With GGA-PBE, we obtain for Ti8Rh (R-3, #148) a D_calc of 5.38 g/cm3, an energy relative to competing phases of 27 meV per atom, a cohesive energy (E_coh) of 5.51 eV/atom and a total DOS at the Fermi energy of 1.67 per eV per atom.
Calculations on Ag2ScVS4 (C2/m, #12) with r²SCAN yield a formation energy per atom of -1.09 eV/atom.
With r2SCAN+rVV10, we obtain for PCl3 (phosphorus(III) chloride) (Pnma, #62) a total magnetic moment per atom of 0.00 μB/atom.
With GGA-PBEsol, we obtain for RuPSe (P21/c) a total magnetic moment per atom of 0.00 μB/atom.